formula, space group, system, functional, remark, result
H2O2/HCl-mediated oxidation of the Ge-Ge bond of Ge(GeH3)3-GeH3 (cluster model for Ge) in water, -, "3 more explicit waters, c(etchant) = 1 mol/L, etchant preassembled, oxidation in one step", B3LYP-D4/C-PCM, this method missed its lab check; ωB97M-V's barriers for Ge and SiGe are far above those from measured etch rates, Gibbs energy rise at 25 °C (between the two points that set ωB97M-V's barrier) 120.2 kJ/mol
GaAs (F-43m) with Sc on 6.25% of the Ga sites (1.4×10²¹ cm⁻³), -, "periodic array of neutral dopants, at the undoped r2SCAN lattice, no spin-orbit coupling", HSE06 on r²SCAN geometries, this method missed its lab check, calculated change in the band gap on doping (between the host-like band edges) 0.291 eV
interstitial W in amorphous Si4O5N2, -, "q = +1, mean over supercells", PBEsol on r²SCAN geometries, not checked against measurements; a learned potential made the glass; an electronic state is unsure, barrier to migrate 10 Å from its lowest site 3.17 eV
the gas-phase ligand exchange SiH2ICH2CH3 + Zn(C2H5)2 → SiH2(CH2CH3)2 + Zn(C2H5)I, -, -, PBE0-D3(BJ)//ωB97X-D3(BJ), not checked against measurements, reaction enthalpy at 298 K -97.3 kJ/mol
zinc-blende SiGe, -, "Ni(Si) defect, an ordered alloy, charge -2, spin 1, about C3v symmetry, nucleus: Ge with 1 Ni at 2.33 Å and 3 Si at 2.39 to 2.41 Å, 2.33 Å from the atom with the most spin, mean of 3 alike", r²SCAN on HSE06 geometries, -, net spin on the atom (in its Voronoi cell) 0.109 electrons
GaSb (gallium antimonide), #216, "Ga vacancy at the Ga core of the 90° Shockley partial, Burgers vector 1/6⟨112⟩, line along ⟨110⟩, glide plane (111), core structure: glide set, with the double-period reconstruction, one defect per 17.3 Å of line", DFT (r2SCAN), this method missed its lab check in Si, "binding energy to the dislocation (positive if they attract, charge 0) 1.10 eV"
gaseous Fe(CO)4(N2), -, name: tetracarbonyl(dinitrogen)iron, PBE0-D3(BJ)//ωB97X-D3(BJ), not checked against measurements; the double hybrid and the other functionals disagree, vertical ionization energy 8.15 eV; adiabatic ionization energy 7.30 eV; vertical electron affinity 0.45 eV; adiabatic electron affinity (the anion is in loosely held pieces) 1.78 eV
"initially bare cubic TaN(100), after adsorbing 20.8 F per nm²", -, "reaction F(g) → F(surface), 0.77 nm² cell", rev-vdW-DF2//r²SCAN+rVV10, "not checked against measurements; a rebuilt layer, which a real surface needn't reach; r2SCAN+rVV10's magnetism here may be an artefact; the slab may be too thin; the starting surface has a lower form", mean reaction energy (from zero up to this coverage) -5.48 eV
wurtzite AlN, -, "Si(Al)–S(N) center, charge 0, atom: Si with 3 N at 1.81 to 1.82 Å, 2 Al at 2.41 to 2.42 Å and 1 S at 2.50 Å, part of the defect", PBEsol ΔSCF on r²SCAN geometries, such values missed their lab check; the frozen core may make Si's shifts 10 to 20% too large, core-level Si 2p binding-energy shift (relative to Si on Al's site at charge +1) -2.25 eV
amorphous In-Zn oxide (In:Zn = 1:2), -, "H atom (neighbours Zn at 1.76 Å (which has 4 O), In at 1.86 Å (4 O), In at 2.38 Å (5 O); nearest O at 2.43 and 2.46 Å) at an O vacancy with one H 2.7 Å away (charge 0; as H on metal; the missing O was bonded to 1 In and 3 Zn; the metals nearest to the vacant site are Zn at 1.8 Å, Zn at 1.9 Å, Zn at 1.9 Å, In at 2.6 Å and In at 2.9 Å)", DFT (r2SCAN), not checked against measurements; a learned potential made the glass; it may ionize in a larger cell; this form is never the stable one in HSE06, isotropic ¹H hyperfine coupling 42 MHz; principal ¹H hyperfine value (smallest in size) 40.6 MHz; principal ¹H hyperfine value (middle in size) 40.8 MHz; principal ¹H hyperfine value (largest in size) 44.8 MHz
"amorphous multicomponent oxide with In, Ga and Zn cations in a mole ratio of 10:1:1", -, "In atom (neighbours O at 2.11, 2.18, 2.28, 2.31, 2.35, 2.43 and 2.58 Å; nearest metal In at 3.03 Å; 4.6 Å from the defect) at an O vacancy (charge +1; the missing O was bonded to 2 In and 1 Ga; nearest metals In at 1.8 Å, In at 2.2 Å, Ga at 2.8 Å, In at 3.2 Å and In at 3.5 Å)", DFT (r2SCAN), a learned potential made the glass; it may ionize in a larger cell; this form is never the stable one in HSE06, net s spin on the atom (in its PAW sphere) 0.002 electrons; net p spin on the atom (in its PAW sphere) 0.000 electrons; net d spin on the atom (in its PAW sphere) 0.000 electrons
tetragonal SrTiO3, I4/mcm, "Cr on Ti's site, charge 0, spin 1, about C1 symmetry, nucleus: Cr with 6 O at 1.80 to 2.01 Å, part of the defect and with the most spin", r²SCAN on HSE06 geometries, "transition-metal guests' couplings missed their lab check; some of the distortion may be the host's own; the orbital term is left out, and may be large; in a test radical the isotropic part was over 25% off the all-electron value", axial ⁵³Cr hyperfine coupling b (A∥ = a + 2b) -11.9 MHz